Crystal & Symmetry & System & Theory & Remark & Net spin on the atom (in its Voronoi cell) [electrons] \\
\hline
zinc blende Si$_{0.5}$Ge$_{0.5}$ & F-43m & complex formed by a phosphorus substitutional on silicon and the silicon vacancy, an ordered alloy, charge 0, spin 1/2, about C1 symmetry, nucleus: Si with 4 Ge at 2.39 to 2.42 Å, 5.91 Å from the atom with the most spin & PBEsol on HSE06 geometries & the ground state is unsure & 0.028 \\